Calculated properties

crystal	space group	method	remark	piezoelectric coefficient d$_{15}$ [pC/N]	piezoelectric coefficient d$_{24}$ [pC/N]	piezoelectric coefficient d$_{31}$ [pC/N]	piezoelectric coefficient d$_{32}$ [pC/N]	piezoelectric coefficient d$_{33}$ [pC/N]
ScVCo$_2$Sb$_2$	Pmn2$_1$, No. 31	r²SCAN	signs depend on the cell's orientation	17.8	-9.5	7.2	-6.7	1.1